DFT results

Q: What does DFT (PBEsol) give for the (010) surface of Cd2ZnTe3 (space group Cc) (20.2 Å film)?
A: The valence band maximum below the vacuum level is 5.20 eV.

Task: estimate the DFT (PBEsol) result for a neutral N interstitial in Ba2 Ge3 Mg6 (space group P31m) (33-atom cell, chemical potentials of the pure elements).
Answer: energy of formation -1.13 eV